DFT results

* Ru(0001), with a full layer of H in fcc hollows, O atom (bonded to O, and to 2 Ru of the surface) of intact adsorbed O2, coverage 0.99 per nm²: PBEsol ΔSCF on r2SCAN+rVV10 geometries (remark: not checked against measurements; at best metastable, as a reacted form is lower; a bond of the surface opens) O 1s chemical shift from oxygen bonded to 2 H in the free H2O molecule, vacuum-referenced by adding the adsorbate-free surface's work function -3.24 eV
* a-Ta2O5, one N2 molecule, bottleneck geometry for a single cell: centre to nearest atom of the empty glass 1.48 Å, ring composition 6 Ta and 6 O, shortest guest–glass separation N···O 2.38 Å: r2SCAN+rVV10 (remark: not checked against measurements; a learned potential made the glass; bonds of the glass change; a lower path may be missing) ETS − E_gas for permeation (TS: highest point of the easiest path through the glass, gas: free-gas reference state) 2.58 eV, diffusion energy barrier ΔE_diff (top of the easiest pathway through the glass, with the lowest-energy site as zero) 2.47 eV, ΔE_ZPE for the barrier to permeation 0.07 eV
* methyl-terminated OSG (SiCOH) with Me/Si ≈ 0.67 (Si27C18O45H54 cell), one Ne atom, at the bottleneck of one simulation cell, centered 2.07 Å from the nearest atom of the unperturbed glass, shortest guest–host contact Ne···H 2.48 Å: r2SCAN on r2SCAN+rVV10 geometries (remark: not checked against measurements; the glass is a bond-switching model) ETS − E_gas for permeation (TS: highest point of the easiest path through the glass, gas: free-gas reference state) 0.04 eV, diffusion energy barrier ΔE_diff (top of the easiest pathway through the glass, with the lowest-energy site as zero) 0.07 eV
* Si0.5Ge0.5(100)-(2×1), with one H on each dimer atom, then modified (H replaced by F: 0.8 per nm²), recoil ejection of F from the surface, primary knock-on atom F, 0.06 Å deeper than the outermost atom, 1 F–Si bond to the slab, directed along the normal toward vacuum, 1.22 nm² cell, 0 K: HSE06 on r2SCAN geometries (remark: not checked against measurements) neutral F removal energy at frozen geometry 5.72 eV
* loss of the allyl radical from gaseous Fe(C3H5): CCSD(T)//ωB97X-D3(BJ) (remark: not checked against measurements; a ground state's spin is unsure) bond cleavage energy at 0 K 1.33 eV
* a-SiO2 (4.1 OH/nm²), band of the Hf-Cl stretch of Cl bonded to Hf (mixed with the torsion of OH bonded to Si; one mode per cell) at the reacting site after the step O-H* + HfCl4 → O-HfCl3* + HCl, lateral cell size 1.5 nm²: DFT-PBEsol (remark: not checked against measurements; one small patch, and a learned potential made the glass; the product may have lower forms) surface-normal component of the infrared intensity per cell 18 km/mol
* single Mg atom on S-deficient freestanding monolayer 1T-HfS2, one S atom removed from the top surface: rev-vdW-DF2 on r2SCAN+rVV10 geometries (remark: the same calculation in r2SCAN+rVV10 missed its lab check) depth of the deepest binding site below the free-atom energy (positive if bound) 1.44 eV, energy at the global minimum site vs. adatom on the pristine sheet -0.16 eV
* Mg in place of one Si atom 3.1 Å below the Si-terminated PtSi(011) surface, axes b < a < c: RPBE on rescaled rev-vdW-DF2 geometries (remark: the same calculation in rev-vdW-DF2 missed its lab check on pure metals) substitution energy of Mg for Si relative to bulk Mg and bulk Si -0.54 eV, impurity segregation energy, E(this site) − E(same site type 5.1 Å deep) -0.12 eV
* amorphous Ga2O3, O atom (of a hydroxyl; neighbours Ga at 1.78 Å (which has 4 O); H at 0.978 Å; 0.98 Å from the defect) at interstitial H (charge -1; as a hydroxyl; nearest metals Ga at 2.4 Å, Ga at 2.7 Å, Ga at 2.8 Å, Ga at 2.9 Å and Ga at 3.1 Å): r2SCAN ΔSCF (remark: a learned potential made the glass; metals trap two of the electrons, and in HSE06 such forms are almost never as stable as charge +1; without the cell's charged background, about 0.2 eV higher per unit of positive charge) EB(O 1s) − ⟨EB(O 1s, defect-free film)⟩ -0.17 eV
* low-density amorphous InGaZnO4 (4.75 g/cm³), Ga atom (neighbours O at 1.73, 1.79 and 1.81 Å; nearest metal Ga at 2.96 Å; 2.45 Å from the defect) at an O vacancy (charge +2; the missing O was bonded to 1 In and 1 Ga; nearest metals In at 2.4 Å, Ga at 2.5 Å, In at 3.0 Å, Ga at 3.3 Å and Zn at 3.3 Å): LAK ΔSCF on r2SCAN geometries (remark: not checked against measurements; a learned potential made the glass; includes a lasting rearrangement of the glass; without the cell's charged background, about 0.2 eV higher per unit of positive charge) EB(Ga 2p) − ⟨EB(Ga 2p, defect-free film)⟩ 1.01 eV
* one F atom replacing one O atom in amorphous In-Ga-Zn oxide (In:Ga:Zn atomic ratio 10:1:1), O site with Ga–O = 1.86 Å and In–O = 2.18, 2.24, 2.28 Å before defect formation, EF = E_CBM, chemical potentials from ½F2 and ½O2: hybrid DFT (HSE06) (remark: a learned potential made the glass; not checked against measurements; one site in one model; includes a lasting rearrangement of the glass) formation energy of the defect in the +1 charge state -1.16 eV
* clean (111) surface of Cu, reaction MoCl4* → MoCl3* + Cl* (further dissociation; following MoCl5 → MoCl4* + Cl*; the grafted Mo is bonded to three Cu of the surface), 0.88 nm² slab cell: rev-vdW-DF2//r2SCAN+rVV10 (remark: not checked against measurements; a lower path may exist; the saddle may be that of another motion) reaction barrier 0.47 eV, reverse barrier height Eb,rev 0.04 eV
* hexagonal vanadium diboride: PBEsol + Boltzmann transport (remark: the same calculation in r2SCAN missed its lab check) a-axis electron mean free path at 295 K, ρλ/ρph 9.48 nm, c-axis electron mean free path at 295 K, ρλ/ρph 10.4 nm, current-weighted electron MFP along a at 295 K 10.1 nm, c-axis electron mean free path at 295 K (current-weighted average) 11.0 nm
* capture of a free electron by vapor-phase CF3CH2OH with dissociation to CF3⁻ + CH2OH, parent molecule: 2,2,2-trifluoroethanol: ωB97M-V//ωB97X-D3(BJ) (remark: not checked against measurements) reaction threshold energy from thermochemistry at 0 K 2.28 eV
* gaseous RhClBr, name: bromochlororhodium: ωB97M-V without VV10//ωB97X-D3(BJ) magnitude of the dipole moment 0.25 D
* CCN adsorbed on Al/Ni-terminated NiAl(110): rev-vdW-DF2 (remark: this method missed its lab check) formation energy referenced to gas-phase CH4, NH3 and H2 4.45 eV